Computed values

Calculations on a surface Si atom (bonded to 3 Si, and to Pt of the adsorbate; 0.2 Å below the adsorbate-free surface's top heavy atom) beside intact adsorbed Pt(MeCp)Me3 on pristine p(2×2)-reconstructed Si(100) with buckled dimers (surface concentration Γ = 0.85 nm⁻²) with r2SCAN+rVV10 (remark: partly dissociated, with a bond stretched by over 18%; at best metastable, as a reacted form is lower) yield a length of the shortest silicon–silicon bond of 2.36 angstrom, a maximum bond distance r_max(Si–Si) of 2.42 angstrom and a substrate–adsorbate bond distance d(Si–Pt) of 2.45 angstrom.